Calculated properties

rev-vdW-DF2 on r²SCAN+rVV10 geometries gives the reaction Si-N + HCl → Si-Cl + H-N of one molecule with one Si-N bond in silicon-rich hydrogenated amorphous silicon nitride (SiN:H) with 13% H (modelled as Si52N56H16) (at one 1.78 Å bond picked for a low transition state, with the attacked Si bonded to 3 N and 1 Si, and the leaving N to 3 Si at angles of 103° and 113° to the bond) (remark: barely checked against measurements; the glass is a bond-switching model; probably about 0.2 eV too low, to judge by coupled cluster on molecules; the attacked bond doesn't fully break) a transition-state energy (relative to the free gas and the empty glass) of -0.25 eV and an activation barrier (from the molecule's lowest state beside the bond) of 0.14 eV.